Compound; Space group; Functional; Result
TlGaSe2O8; #12; r2SCAN meta-GGA; "electron density of states mass 0.57 m_e; effective density of conduction states at 300 K 1.1e+19 per cm³; distance to the next conduction band 1.31 eV; hole mass 4.2 m_e; hole density of states mass 9.0 m_e; effective density of valence states at 300 K 6.7e+20 per cm³"
MnLaSi2; #11; r2SCAN meta-GGA; "electrons per atom (filled shells, La 5d) 2.3; band centre from the Fermi level (filled shells, La 5d) -2.62 eV; electrons per atom (filled shells, La 4f) 0.2; band centre from the Fermi level (filled shells, La 4f) -1.84 eV; electrons per atom (filled shells, Mn 3d) 5.7; band centre from the Fermi level (filled shells, Mn 3d) -2.66 eV"